Calculated properties

- MgZnO2 (R3m), +3.6% biaxial strain in the (10-10) plane, other dimensions held: rigid-ion Morse (force field) E_strain 26.74 meV per atom, average in-plane stress (tensile positive) 9.226 GPa
- SrInAlGe2 (P3m1, No. 156): MACE-MPA-0 (machine-learned potential) (remark: without LO-TO splitting) highest optical phonon frequency at Γ 212 1/cm
- In2Si2O7 (C2/m, No. 12): DFT (PBEsol) lowest zone-center optical phonon frequency (negative if imaginary) 106.3 1/cm
- Pb3Hg2SSe4 (R3m, No. 160): PET-OMAD-S (machine-learned potential) ΔHf -0.26 eV per atom
- PdO2 (P-3m1, No. 164): HSE06+D3 lowest zone-center optical phonon frequency (negative if imaginary) 542.1 1/cm
- PF3 (Ama2), at 0.5 GPa: r²SCAN+D3(BJ) (remark: doubtful) a 7.748 Å, unit cell dimension b 7.974 Å, lattice parameter c 4.190 Å, dilatation ΔV/V -6.134 %
- SnGeSe4 (P-42c): DFT (PBEsol) ΔHf -0.24 eV per atom
- MnWO4 (P-1, No. 2): r2SCAN meta-GGA (remark: not the ground state) lowest zone-center optical phonon frequency (negative if imaginary) 88.85 1/cm